Formula  Space group  System  Theory  Remark  Result  experiment
Ba3CaFe2O9  P-3m1  -  GGA-PBEsol  -  min. optical phonon freq. at Γ (imag. as negative) -188.2 cm^-1  -
ordered Sr$_{0.5}$Ca$_{1.5}$GeO$_4$  Pm, no. 6  -  HSE  -  min. optical phonon freq. at Γ (imag. as negative) -71.75 cm^-1  -
LiAlSnS$_4$  I$\bar{4}$, no. 82  -  SevenNet-l3i5 (machine-learned potential)  -  min. optical phonon freq. at Γ (imag. as negative) 97.81 cm^-1  -
SnSi$_{11}$  P3m1, no. 156  -  r²SCAN  -  min. optical phonon freq. at Γ (imag. as negative) 53.05 cm^-1  -
HfO2  Pca21  -  r²SCAN  -  min. optical phonon freq. at Γ (imag. as negative) 124.5 cm^-1; average lattice thermal conductivity at 300 K 11.47 W m⁻¹ K⁻¹; average lattice thermal conductivity of the isotopically pure crystal at 300 K 11.50 W m⁻¹ K⁻¹  HfO2 (phase not stated): thermal conductivity 1.7 W/(m K) (298 K, typical insulator ceramic, specific gravity 9.0)
ordered Ti$_{0.5}$Zr$_{0.5}$Cu  P4mm, no. 99  on the lattice of HfZrCu2  r²SCAN  -  min. optical phonon freq. at Γ (imag. as negative) 134.7 cm^-1  -
PtTiNb$_2$S$_8$  P3m1, no. 156  -  r²SCAN+D3(BJ)  -  min. optical phonon freq. at Γ (imag. as negative) 21.89 cm^-1  -
Ga$_6$Se$_5$S  P3m1, no. 156  +2.4% uniaxial strain along [1-100], other dimensions held  HSE06+D3(BJ)  -  min. optical phonon freq. at Γ (imag. as negative) 18.44 cm^-1  -
Mo$_5$RhAl$_2$  P$\bar{4}$m2, no. 115  -  GGA-PBEsol  -  min. optical phonon freq. at Γ (imag. as negative) 124.1 cm^-1; phonon contribution to the basal-plane electrical resistivity at 300 K 39.18 μΩ·cm; e-ph resistivity at 300 K (I ∥ c) 44.53 μΩ·cm; electron-phonon mass enhancement parameter λ 0.619; electron mean free path at 300 K 3.392 nm  -
TlHfS$_2$Cl  P2$_1$/m, no. 11  +3% uniaxial strain along [010]  GGA-PBEsol  -  min. optical phonon freq. at Γ (imag. as negative) 26.60 cm^-1  -
NaLaVO$_4$  P4/nmm, no. 129  -  r²SCAN  not the ground state  min. optical phonon freq. at Γ (imag. as negative) 67.96 cm^-1  -
ordered SnS$_{0.4}$Se$_{0.4}$Te$_{0.2}$  R3m, no. 160  on the lattice of Ge5S2Se2Te  GGA-PBEsol  doubtful: it relaxed to a cell whose proportions differ from the given one's by over 8%  min. optical phonon freq. at Γ (imag. as negative) 57.39 cm^-1  -